Crystal  Space group  Case  Functional  Result
monoclinic PtCuAl2  P2_1  +1.2% shear strain between [100] and [010]  PBEsol  mean NN distance 2.527 Å; shortest bond length from Cu to its first coordination sphere 2.514 Å; largest Cu–ligand distance in the first coordination shell 3.053 Å
monoclinic Al6N5P  Cm  -3% biaxial strain in the (001) plane, other dimensions held  PBE  mean NN distance 1.908 Å; shortest bond length from P to its first coordination sphere 2.159 Å; largest P–ligand distance in the first coordination shell 2.212 Å
rhombohedral ordered In0.2Ga0.8P0.4As0.6  R3m  on the lattice of InGa4P2Sb3  PBEsol  mean NN distance 2.526 Å; As-site bond length averaged over the 4 nearest neighbours 2.589 Å
rhombohedral TiW2B6  R-3m  on the lattice of TiMn2B6  PBE  mean NN distance 1.913 Å; W-site bond length averaged over the 12 nearest neighbours 2.315 Å
NiWO4  P2/c  +1.5% uniaxial strain along [001], other dimensions held  PBEsol  mean NN distance 1.885 Å; shortest bond length from W to its first coordination sphere 1.814 Å; largest W–ligand distance in the first coordination shell 2.107 Å
trigonal lithium niobate  -  +1% uniaxial strain along [1-100], other dimensions held  PBE  mean NN distance 1.925 Å; shortest bond length from O to its first coordination sphere 1.881 Å; largest O–ligand distance in the first coordination shell 2.283 Å
AlB2  P6/mmm  on the lattice of MgB2  PBEsol  mean NN distance 2.008 Å; Al-site bond length averaged over the 12 nearest neighbours 2.488 Å
C40 tantalum disilicide  -  +3% uniaxial strain along [1-100], other dimensions held  r²SCAN  mean NN distance 2.576 Å; shortest bond length from Ta to its first coordination sphere 2.609 Å; largest Ta–ligand distance in the first coordination shell 2.924 Å
hcp gold  P6_3/mmc  +1.8% shear strain between [1-100] and [0001]  PBE  mean NN distance 2.912 Å; shortest bond length from Au to its first coordination sphere 2.912 Å; largest Au–ligand distance in the first coordination shell 3.001 Å
Ba2BiTaO6  P21/c  on the lattice of Sr2BiTaO6  PBEsol  mean NN distance 2.159 Å; Ba-site bond length averaged over the 6 nearest neighbours 2.795 Å
hexagonal WHfSe2Te2  P-6m2  on the lattice of WMoSe2Te2  rev-vdW-DF2  mean NN distance 2.678 Å; Hf-site bond length averaged over the 6 nearest neighbours 2.634 Å
tetragonal Pb2ZnTe3  I-4m2  on the lattice of Cd2ZnTe3  PBEsol  mean NN distance 2.696 Å; Pb-site bond length averaged over the 4 nearest neighbours 2.894 Å
tetragonal Ge3NbO8  P-4m2  on the lattice of Hf3NbO8  PBEsol  mean NN distance 1.944 Å; Ge-site bond length averaged over the 4 nearest neighbours 1.961 Å
B1 silver bromide  -  +1% biaxial strain in the (111) plane, other dimensions held  PBEsol  mean NN distance 2.856 Å; shortest bond length from Ag to its first coordination sphere 2.856 Å; largest Ag–ligand distance in the first coordination shell 2.856 Å
Pt2CuIn  P4/mmm  +2% uniaxial strain along [100], other dimensions held  PBE  mean NN distance 2.795 Å; shortest bond length from Pt to its first coordination sphere 2.795 Å; largest Pt–ligand distance in the first coordination shell 2.906 Å
Ti2SiGe  Pmmm  +2.4% biaxial strain in the (100) plane, other dimensions held  PBE  mean NN distance 2.670 Å; shortest bond length from Si to its first coordination sphere 2.670 Å; largest Si–ligand distance in the first coordination shell 2.992 Å